Computed values

Crystal & Symmetry & System & Theory & Remark & Surface energy per unit area [J m⁻²] \\
\hline
GeSeS & No. 7 & (0 1 0) slab & r²SCAN+D4 & - & 0.58 \\
Ho$_2$Pt & No. 62 & (0 1 0) slab & GGA-PBEsol & - & 1.21 \\
Ag$_3$CuS$_3$ & No. 11 & (1 1 0) slab & r²SCAN & - & 0.25 \\
BiNaCs$_2$Br$_6$(110) surface & Fm$\bar{3}$m, #225 & alternative termination & r²SCAN+rVV10 & may be polar & 0.62 \\
AgPb$_4$V$_3$O$_{12}$ & No. 173 & (21$\bar{3}$1) slab & r²SCAN & perhaps lowered by a distortion & 0.41 \\
LiNiIn$_2$ & No. 225 & (1 0 0) slab, spin-restricted & r²SCAN+rVV10 & - & 1.08 \\
Hf$_2$N & No. 164 & (01$\bar{1}$1) slab & r²SCAN & - & 1.81 \\
FePt$_2$Zn & No. 139 & (1 1 2) slab & r²SCAN & - & 1.64 \\